Computed values

Formula & Symmetry & Case & Theory & Result & observed \\
\hline
LaO$_{6}$Sr$_{2}$Ta & P2$_{1}$/c, monoclinic & - & HSE06 & theoretical band gap 5.32 eV & - \\
Ac$_{2}$AlFeO$_{6}$ & R$\bar{3}$, rhombohedral & (10$\bar{1}$4) surface & r2SCAN+U & surface formation energy 1.37 J m-2 & - \\
Ir$_{2}$Pt$_{4}$VW$_{5}$ & I$\bar{4}$m2, tetragonal & - & r²SCAN & magnetization M 0.00 μ_B/atom & - \\
AlCaO$_{6}$SbSr & Pc, monoclinic & - & r²SCAN & E$_{compound}$ − E$_{competing}$ phases 16 meV/atom & - \\
PdPtS2 & P42/m & - & r2SCAN+rVV10 & mass density 8.89 g/cm³; E$_{compound}$ − E$_{competing}$ phases 5 meV/atom; cohesive energy 4.67 eV/atom & - \\
CdLa$_{2}$O$_{2}$Se$_{2}$ & P4$_{2}$/nmc, tetragonal & - & r²SCAN & formation energy -2.66 eV/atom & - \\
AuB$_{3}$Ti$_{2}$ & P$\bar{3}$m1, trigonal & - & r²SCAN & magnetization M 0.00 μ_B/atom & - \\
CaNi2Zn3 & P6/mmm & (10-10) surface, no spin & r²SCAN & surface formation energy 1.26 J m-2 & - \\
PtMoO4 & C2/c & - & HSE06 & theoretical band gap 2.69 eV & - \\
Cu2WO4 & C2 & - & r²SCAN & formation energy -1.51 eV/atom & - \\
Ir3PtP2 & I41md & (101) surface & r²SCAN & surface formation energy 1.69 J m-2 & - \\
LaPO4 & P21/c & - & HSE06 & low-frequency dielectric constant 12.0 & static permittivity 11.1 (ceramic, at microwave frequency) \\